First-principles data

Crystal  Symmetry  System  Theory  Result
Ra2TiTcO6 (radium titanium technetium oxide)  Amm2  -  r2SCAN+U  heat of formation -2.8 eV atom⁻¹
RbSbF6  R-3  -  r²SCAN  atomic volume 16 Å3/atom
CrSbO3  R3c  -  r2SCAN+rVV10  largest atomic magnetic moment 2.34 μB; magnetization 0.00 T; energy of the lowest non-ferromagnetic order relative to the ferromagnetic state -10 meV per magnetic atom
Co2Ni4B3 (cobalt nickel boride)  I4/mcm  ISPIN = 1  r²SCAN  shear modulus of elasticity 120 GPa; Young modulus 315 GPa